Calculated properties

HSE06+BSE run on Li2SOH2 (Pmn2_1, no. 31) finished: refractive index at 589 nm with excitons = 1.917
HSE06+BSE run on dicalcium stannate (Pbam, no. 55), biaxially strained by -1.5% in the (010) plane finished: refractive index at 589 nm with excitons = 1.959
HSE06+BSE run on magnesium monoxide (Pm-3m, no. 221), at a pressure of 4 GPa finished: refractive index at 589 nm with excitons = 1.948 [experimental value: MgO (Fm-3m) at ambient pressure: refractive index = 1.736 (mean index)]
HSE06+BSE run on magnesium metagermanate (R3, no. 146) finished: refractive index at 589 nm with excitons = 1.968 [experimental value: MgGeO3 (phase not stated): refractive index = 1.755 (at 589 nm, middle principal value)]
HSE06+BSE run on SrHfSn2O6 (F-43m, no. 216) finished: refractive index at 589 nm with excitons = 2.491
G0W0+BSE run on Zn3Al3Si2TaO14 (P321, no. 150) finished: refractive index at 589 nm with excitons = 1.879
G0W0+BSE run on ZnGeO3 (Amm2) finished: refractive index at 589 nm with excitons = 1.740
HSE06+BSE run on Lu2Si2S7 (C2/m, no. 12) finished: refractive index at 589 nm with excitons = 2.642